First-principles data

At the r²SCAN+rVV10 level, Cs2HgSnTe4 (space group I-42m) shows a ΔEf of -0.73 eV atom⁻¹. At the DFT (r2SCAN) level, the (211) surface of Ba3SrCa2Mo2O12 (space group P-4m2) shows a surface formation energy of 1.06 J m⁻². At the DFT (r2SCAN) level, a (10-13) slab of B₄Hf₂N₃Sc₃ (space group No. 156) shows a surface formation energy of 2.31 J m⁻². At the r²SCAN+rVV10 level, AlSb (space group No. 58) shows a ρ of 4.12 g/cc and a cohesive energy of the solid of 3.42 eV atom⁻¹. Experiment gives AlSb (F-43m) a density of 4.28 g/cm³ and a cohesive energy of 3.6 eV per atom. At the hybrid DFT (HSE06) level, BiCCaFO₄ (space group No. 54) shows a calculated band gap of 4.04 eV. At the r²SCAN+U level, AlMnO₁₆TaTi₅ (space group No. 3) shows a shear modulus G of 107 GPa and an E-modulus of 277 GPa. At the DFT (r2SCAN) level, a (110) slab of Fe₂Ga₄GeNi₈Ti (space group No. 123) (remark: on the TiNi4Ga2Ge side of (110), N next to Ti, H to Ni and Ti) shows a dissociation barrier of adsorbed NH₃ (r2SCAN) of 1.03 eV and a r²SCAN transition state energy for dissociative chemisorption of NH₃ of -0.35 eV. According to DFT (PBEsol), a (001) slab of LaOsRuSi₂ (space group No. 119) has an E_vac − EF of 2.23 eV.